Simulation summary

Q: What does SevenNet-0 (machine-learned potential) give for AuGe4P2 in C2/m?
A: The minimum optical phonon frequency ω_min at the Γ point (imaginary modes negative) is 47.78 cm⁻¹.

Q: What does MACE-MPA-0 (machine-learned potential) give for MnFe3Ga4 in P4/mmm?
A: The minimum optical phonon frequency ω_min at the Γ point (imaginary modes negative) is 85.97 cm⁻¹.

Q: What does GGA-PBEsol give for MnAl6Sn2 in P-62m?
A: The minimum optical phonon frequency ω_min at the Γ point (imaginary modes negative) is 64.14 cm⁻¹.

Q: What does DFT-LDA give for lead disulfide in P21/c?
A: The minimum optical phonon frequency ω_min at the Γ point (imaginary modes negative) is 21.74 cm⁻¹.